When neutral antisite Ga on the As sublattice (Ga_{As}) (next to 1 Al and 3 Ga) in Ga₂Al₄As₃Sb₃ in P3m1 (cell size N_atoms = 48) is calculated with r²SCAN+D4 (remark: doubtful: the moment doesn't fit the electron count, so bands are partly filled on this k-mesh), the net spin magnetic moment per cell is 1.6 μ_B and the maximum atom-resolved spin moment is 0.258 μ_B.

When a neutral Ge vacancy (V_{Ge}) (site 2 of 2) in ZrGe₅N₈ in I4̄ (cell size N_atoms = 28) is calculated with TM (remark: doubtful: the cell, or its vacuum, may be too small for this result), the net spin magnetic moment per cell is 2 μ_B and the maximum atom-resolved spin moment is 0.499 μ_B.

We ran LDA on a Sb-for-Te substitution (Sb_{Te}) (next to 3 Cd and 1 Mg) in Mg₃Cd₃S₄Te₂ in P3m1 (substitution level 1/8) (remark: doubtful: the moment doesn't fit the electron count, so bands are partly filled on this k-mesh) and found that its net spin magnetic moment per cell is 0.673 μ_B and its maximum atom-resolved spin moment is 0.135 μ_B.

When a Mo-for-Ta substitution (Mo_{Ta}) in TaO₂F in Ima2 (substitution level 1/8) is calculated with PBEsol (remark: doubtful: the moment doesn't fit the electron count, so bands are partly filled on this k-mesh), the net spin magnetic moment per cell is 0.760 μ_B and the maximum atom-resolved spin moment is 0.273 μ_B.

When a Mn-for-In substitution (Mn_{In}) in rock-salt InAs in Fm3̄m (substitution level 1/16) is calculated with PBEsol (remark: doubtful), the net spin magnetic moment per cell is 2.443 μ_B.

When a Ce-for-Ta substitution (Ce_{Ta}) in orthorhombic LaTaO₄ (substitution level 1/4) is calculated with PBEsol, the net spin magnetic moment per cell is 1 μ_B and the maximum atom-resolved spin moment is 0.397 μ_B.

When a Ni-for-Cu substitution (Ni_{Cu}) in stannite Cu₂ZnGeS₄ in I4̄2m (substitution level 1/10) is calculated with r2SCAN, the net spin magnetic moment per cell is 1 μ_B and the maximum atom-resolved spin moment is 0.769 μ_B.

We ran LDA on a Ge-for-Al substitution (Ge_{Al}) in Rb₂NaAlH₆ in Fm3̄m (substitution level 1/4) (remark: doubtful) and found that its net spin magnetic moment per cell is 0.001 μ_B and its maximum atom-resolved spin moment is 0.000 μ_B.

When a Pd-for-Cd substitution (Pd_{Cd}) in cubic CdS in F4̄3m (substitution level 1/16) is calculated with rVV10, the net spin magnetic moment per cell is 1.998 μ_B and the maximum atom-resolved spin moment is 0.867 μ_B.

When Ge substituting for In (site 1 of 4) in In2Ga2P3As in Pm (1 in 8) is calculated with BEEF-vdW (remark: doubtful), the net spin magnetic moment per cell is 0.219 μ_B and the maximum atom-resolved spin moment is 0.034 μ_B.

When neutral antisite Co on the Se sublattice (Co_{Se}) in Co₃C₂Se₂O₁₀ in C2/m (cell size N_atoms = 34) is calculated with HSE06, the net spin magnetic moment per cell is 19 μ_B and the maximum atom-resolved spin moment is 2.749 μ_B.

We ran r²SCAN+rVV10 on an Al-for-C substitution (Al_{C}) in MgSnC₂O₆ in R3̄ (substitution level 1/14) and found that its net spin magnetic moment per cell is 1 μ_B and its maximum atom-resolved spin moment is 0.064 μ_B.

We ran r²SCAN+rVV10 on a Re-for-Al substitution (Re_{Al}) in MnAl in Pm3̄m (substitution level 1/16) (remark: doubtful) and found that its net spin magnetic moment per cell is 52.45 μ_B.

When a neutral P vacancy (site 6 of 6) in In3GaAl2P6 in Pm (24-atom cell) is calculated with LDA (remark: doubtful), the net spin magnetic moment per cell is 0.000 μ_B and the maximum atom-resolved spin moment is 0.000 μ_B.

We ran HSE06 on a neutral I vacancy (V_{I}) (14-fold site) in InPb₂I₅ in Fmmm (cell size N_atoms = 32) (remark: doubtful) and found that its net spin magnetic moment per cell is 0.000 μ_B and its maximum atom-resolved spin moment is 0.096 μ_B.

When a Bi-for-Si substitution (Bi_{Si}) in α-quartz SiO₂ (substitution level 1/9) is calculated with revTPSS, the net spin magnetic moment per cell is 1 μ_B and the maximum atom-resolved spin moment is 0.283 μ_B.

When a neutral F vacancy (V_{F}) in Na₂TiF₆ in P3̄1m (cell size N_atoms = 27) is calculated with r2SCAN, the net spin magnetic moment per cell is 1 μ_B and the maximum atom-resolved spin moment is 0.550 μ_B.

We ran r²SCAN+rVV10 on a neutral native Cu interstitial (Cuᵢ) in A-site-ordered spinel CuGaCr₄S₈ (cell size N_atoms = 28) (remark: not the ground state; doubtful: the moment doesn't fit the electron count, so bands are partly filled on this k-mesh) and found that its net spin magnetic moment per cell is 23.81 μ_B and its maximum atom-resolved spin moment is 2.879 μ_B.

When a neutral In vacancy (next to 3 N and 1 P) in In2Al2NP3 in P3m1 (32-atom cell) is calculated with PBEsol (remark: doubtful: the moment doesn't fit the electron count, so bands are partly filled on this k-mesh), the net spin magnetic moment per cell is 1.444 μ_B and the maximum atom-resolved spin moment is 0.486 μ_B.

When the neutral F interstitial (Fᵢ) in Sr₂HfTiO₆ in C2/m (cell size N_atoms = 30) is calculated with r2SCAN, the net spin magnetic moment per cell is 1 μ_B and the maximum atom-resolved spin moment is 0.451 μ_B.

When an Ag-for-Hg substitution (Ag_{Hg}) in Cd₅HgS₄Se₂ in P3m1 (substitution level 1/4) is calculated with r²SCAN+D3(BJ) (remark: doubtful), the net spin magnetic moment per cell is 0.443 μ_B and the maximum atom-resolved spin moment is 0.062 μ_B.

When a Ti-for-Y substitution (Ti_{Y}) in delafossite YCuO₂ in R3̄m (substitution level 1/7) is calculated with r²SCAN+D3(BJ), the net spin magnetic moment per cell is 1 μ_B.

When a La-for-Sr substitution (La_{Sr}) (site 1 of 2) in Ba₇Sr₄Ca in P3̄m1 (substitution level 1/16) is calculated with r2SCAN (remark: doubtful), the net spin magnetic moment per cell is 0.483 μ_B and the maximum atom-resolved spin moment is 0.315 μ_B.

When a neutral In vacancy (site 1 of 5) in In5AlNP5 in Cm (24-atom cell) is calculated with r2SCAN (remark: doubtful: the moment doesn't fit the electron count, so bands are partly filled on this k-mesh), the net spin magnetic moment per cell is 2.444 μ_B and the maximum atom-resolved spin moment is 0.683 μ_B.